Task: estimate the AM05 result for ZnIrFe2 (space group P4/mmm) (remark: doubtful: it includes the strain energy of another functional's geometry).
Answer: formation energy -0.01 eV/atom

Q: What does optB88-vdW give for Cd2Zn2SSe2Te (space group Cm) (remark: doubtful: it includes the strain energy of another functional's geometry)?
A: The energy of mixing from Zn4SSe2Te and Cd4SSe2Te in the Cm structure is 10.77 meV/atom.

Q: What does r2SCAN give for GaInPSb (space group P3m1) (+2.25% shear deformation between [0001] and [1-100]) (remark: without LO-TO splitting)?
A: The highest zone-center phonon frequency is 330 cm-1.

Q: What does r²SCAN+rVV10 give for OsOI2 (space group Immm)?
A: The volume is 24.6 Å³/atom.